- In8SbAs7 (space group F-43m): r²SCAN+rVV10 average Bader charge of In 0.80 e, average Bader charge of Sb -0.56 e, average Bader charge of As -0.83 e
- In$_3$Sc$_7$ (space group Immm): r2SCAN average Bader charge of Sc 1.07 e, average Bader charge of In -2.39 e
- Co$_4$B$_2$S$_6$O$_{25}$ (space group P-1): r²SCAN+U average Bader charge of Co 1.54 e, average Bader charge of B 2.47 e, average Bader charge of S 4.12 e, average Bader charge of O -1.43 e
- monoclinic K1 Se4 Sn1 Y1 (space group No. 4): r²SCAN+rVV10 average Bader charge of K 0.84 e, average Bader charge of Y 1.98 e, average Bader charge of Sn 1.23 e, average Bader charge of Se -1.01 e
- LaNiZn (space group Pnma): r2SCAN average Bader charge of La 1.23 e, average Bader charge of Ni -0.91 e, average Bader charge of Zn -0.32 e
- FeCaBaSe$_3$ (space group Cmcm): r²SCAN+rVV10 average Bader charge of Ba 1.46 e, average Bader charge of Ca 1.48 e, average Bader charge of Fe 0.83 e, average Bader charge of Se -1.26 e
- MoP$_5$O$_{15}$ (space group P2$_1$/m): r²SCAN+U+rVV10 average Bader charge of Mo 2.52 e, average Bader charge of P 3.87 e, average Bader charge of O -1.46 e
- CdKCsI$_4$ (space group P2$_1$/m): r²SCAN+rVV10 average Bader charge of Cs 0.84 e, average Bader charge of K 0.84 e, average Bader charge of Cd 0.79 e, average Bader charge of I -0.62 e